DFT results

Zr6ReBi2 in P-62m, #189; r2SCAN; calculated band-gap energy 0.00 eV